Calculated properties

When an O substitutional on C in β-SiC (net charge +2 per defect, number density 1 x 10^20/cm^3, scattering by free charge carriers excluded) is calculated with r²SCAN + T-matrix and Boltzmann transport (remark: this method missed its lab check on dopants that give free carriers; the defect's scattering is probably a little low), the average phonon-defect scattering rate at 2 THz is 0.17 ns⁻¹, the average phonon-defect scattering rate at 3 THz is 1.1 ns⁻¹, the average phonon-defect scattering rate at 4 THz is 6.2 ns⁻¹, the average phonon-defect scattering rate at 6 THz is 270 ns⁻¹, the average phonon-defect scattering rate at 8 THz is 49 ns⁻¹ and the average phonon-defect scattering rate at 12 THz is 60 ns⁻¹.